First-principles data

formula  case  theory  remark  shortest H-Rh distance from the solute [Å]  Bader charge of the H solute [e]  Voronoi volume of the H solute [Å³]
H impurity in the Σ5 (001) twist GB of fcc Rh  most favorable segregation site, 1 solute per 0.72 nm²  r²SCAN  -  1.78  -0.12  8.9
hydrogen at the coincidence-lattice interface of rhodium (111) with the nitrogen-terminated (111) face of TiN  optimal segregation site, A = 1.00 nm² per solute, coincidence lattice of 16:13 surface meshes, azimuthal rotation 13.9°, TiN strained by -0.4% and -0.4%  r²SCAN  an idealized interface, with no sites tried inside the TiN  1.87  -0.11  7.4